Computed values

* Cs2NaCrH6 [P-3m1]: DFT (r2SCAN) absolute value of the nuclear quadrupole coupling constant of sodium 5.91 MHz, highest ν_NQR(Na) 2.96 MHz, electric field gradient (EFG) Vzz at chromium nuclei 0.54 ×10²¹ V/m², Cr-site field-gradient asymmetry parameter 0.00, absolute value of the nuclear quadrupole coupling constant of chromium 1.97 MHz, highest ν_NQR(Cr) 0.986 MHz
* Sn3NiCu2S8 [No. 166]: DFT (r2SCAN) average net Bader charge per Cu atom 0.59 e, average net Bader charge per Ni atom 0.88 e, average net Bader charge per Sn atom 1.67 e, average net Bader charge per S atom -0.88 e
* C8H9BCuF6N4 [P4/nbm]: r²SCAN+rVV10 shifted to the HSE06 gap absorption threshold for vertical transitions at α = 1 μm⁻¹ 4.34 eV, calculated blueshift of the absorption onset from the bandgap 0.49 eV, absorption threshold for vertical transitions at α = 10 μm⁻¹ 4.43 eV, optical absorption coefficient for vertical transitions at a wavelength of 589 nm 0.00 per μm, photovoltaic efficiency limit of a 0.5 μm film from direct optical transitions 0.0 %
* Ac2KCl7 [No. 166]: r²SCAN+rVV10 electric field gradient (EFG) Vzz at potassium nuclei 0.78 ×10²¹ V/m², K-site field-gradient asymmetry parameter 0.00, absolute value of the nuclear quadrupole coupling constant of potassium 1.14 MHz, highest ν_NQR(K) 0.569 MHz, electric field gradient (EFG) Vzz at actinium nuclei -18.6 ×10²¹ V/m², Ac-site field-gradient asymmetry parameter 0.00